Formula, Case, Theory, Remark, log10 k_f(200 °C) in s⁻¹, log10 k_f(300 °C) in s⁻¹, log10 k_f(400 °C) in s⁻¹, "log10(k_rev/s⁻¹) at 300 °C, per site at unit coverages"
"Ir(CH₂CHCH₂)* → Ir(CH₂CHCH)* + H* step on IrSi(011) with Si termination, axes b < a < c, and 2.5 Cl per nm² preadsorbed", in-plane cell area 1.57 nm², harmonic transition-state theory on rev-vdW-DF2, "this method missed its lab check on clean surfaces' barriers; the barrier may be too low, as DFT didn't follow the whole path", -5.1, -1.8, 0.6, 3.0